Calculated properties

Formula	System	Functional	Remark	Projectile depth d(t = 88 fs) [Å]	Projectile depth d(t = 130.3 fs) [Å]	Projectile depth d(t = 171.8 fs) [Å]	Projectile depth d(t = 212.2 fs) [Å]	Projectile depth d(t = 253.8 fs) [Å]	Projectile depth d(t = 295.8 fs) [Å]
F/Si(100) at a coverage of 13.5 atoms/nm² (starting from the clean p(2×2) buckled-dimer surface)	one impact of a neutral 25 eV Kr atom, normal incidence, aimed 0.1 Å from the highest Si atom, on a line passing 1.30 Å from F 0.8 Å above the top and 1.50 Å from F 0.6 Å above the top, slab at 0 K, depth measured below the host's highest atom, negative above it	r2SCAN molecular dynamics	the slab is thin for this impact; one trajectory, not a mean	-1.13	-1.38	-1.73	-2.09	-2.50	-2.91